At the PBEsol level, LaLuO6Y2 [Pm] shows a Hill-averaged shear modulus GH of 43.08 GPa and a Young's modulus E in the Hill approximation of 117.3 GPa.
At the PBE level, BiLiTe2 [R3m] shows an E_f of -0.39 eV/atom.